Calculated properties

1. Pd3Mn3SiGe2 in P-62m: MACE-MPA-0 (machine-learned potential) volume 14.8 Å3/atom
2. Rh3Fe3SiGe2 in P-6: SevenNet-l3i5 (machine-learned potential) G_VRH 40.96 GPa, VRH Young's modulus 113.7 GPa, max. Γ phonon freq. (computed cell) 336.9 cm^-1, Voigt-Reuss-Hill Poisson ratio ν_VRH 0.388, polycrystalline longitudinal elastic wave velocity vl 5.150 km s⁻¹, aggregate shear-wave velocity VS 2.205 km s⁻¹
3. ZnCd2Te3 in P3m1, In on the Zn site, 1 in 4: GGA-PBEsol a 4.546 Å, cell length c 11.06 Å, average distance from the impurity site to the 4 nearest atoms 2.917 Å, ΔV/V (per-atom volumes) 3.128 %
4. BaSrHfZrO6 in Pmmm: r2SCAN meta-GGA (remark: doubtful: it includes the strain energy of another functional's geometry) E_mix (ref. BaSrHf2O6 and BaSrZr2O6, both P4/mmm) 0.205 meV per atom
5. HfTiO4 in P21212, (010) surface, 7.6 Å film: rSCAN EA 3.93 eV
6. CsI in Fm-3m, (110) surface, 8.3 Å film: GGA-PBE mean nearest-neighbour distance 3.859 Å, film thickness measured between the outermost atomic centers 5.429 Å, shortest nearest-neighbor distance 3.834 Å
7. AlBAs2 in I212121, neutral B-on-As antisite (site 1 of 3), 32-atom cell: r2SCAN meta-GGA average outward movement of the atoms coordinating the defect site -0.231 Å, largest atomic shift in the host crystal 0.376 Å
8. Si4Ge3C in P-43m: GGA-PBEsol volume 18.1 Å3/atom